Calculations on the recoil ejection of Hf(OH) from the surface of non-crystalline HfO2 carrying OH at 6.7 nm⁻² (single trajectory, 21.96 eV kick to the whole Hf(OH) group along the outward normal (5 Hf-O surface bonds, Hf 3.64 Å below the topmost atom), 1.19 nm² cell at 0 K, fragment taken as the kicked atoms with the ligands they carried, less any lost on the way) with r²SCAN molecular dynamics (remark: may be off, as the trajectory didn't conserve energy well; a learned potential made the glass) yield a restoring force on the departing fragment at 259.5 fs of -0.10 eV/Å.